1. KPb2YBr8 (P2/m): r2SCAN + SOC valence spin splitting 0.00 meV, valence spin splitting coefficient α 0.00 eV Å, conduction spin splitting 0.00 meV, conduction spin splitting coefficient α 0.00 eV Å
2. C8H5Br3FNO (P-1): r2SCAN + SOC valence spin splitting 0.00 meV, valence spin splitting coefficient α 0.00 eV Å, conduction spin splitting 0.00 meV, conduction spin splitting coefficient α 0.00 eV Å
3. C11H16Cl2N2O2Zn (P-1): r2SCAN + SOC valence spin splitting 0.00 meV, valence spin splitting coefficient α 0.00 eV Å, conduction spin splitting 0.00 meV, conduction spin splitting coefficient α 0.00 eV Å
4. Rb4BrCl3 (Cmmm): r2SCAN + SOC valence spin splitting 0.00 meV, valence spin splitting coefficient α 0.00 eV Å, conduction spin splitting 0.00 meV, conduction spin splitting coefficient α 0.00 eV Å